TaNb4C4 (C2/m), spin-orbit: if heavy by Eliashberg theory (on r²SCAN's linear response, with PBEsol's spin-orbit correction) -> intrinsic coherence length ξ$_{0}$ (r²SCAN, SOC-corrected where applicable) 395 nm, λ$_{ep}$⟨(ħω)²⟩ in r²SCAN, including any correction for spin–orbit coupling 859 meV²
PtPb (P63/mmc) by Eliashberg theory (on r²SCAN's linear response, with PBEsol's spin-orbit correction) -> intrinsic coherence length ξ$_{0}$ (r²SCAN, SOC-corrected where applicable) 244 nm, λ$_{ep}$⟨(ħω)²⟩ in r²SCAN, including any correction for spin–orbit coupling 57 meV², logarithmic moment ω$_{log}$ of the Eliashberg spectral function at the r2SCAN level, after any spin-orbit correction 7.3 meV